DFT results

According to MACE-MPA-0 (machine-learned potential), BaPb7Si4O16 [#6] (remark: doubtful: the cell and its end members may not have kept one structure) has a Ba2SiO4–Pb2SiO4 mixing energy (Pnma endmembers as reference) of -3.260 meV/atom.
At the hybrid DFT (HSE06) level, Ba3Pb5Si4O16 [#6] (remark: doubtful: it includes the strain energy of another functional's geometry) shows a Ba2SiO4–Pb2SiO4 mixing energy (Pnma endmembers as reference) of -19.39 meV/atom.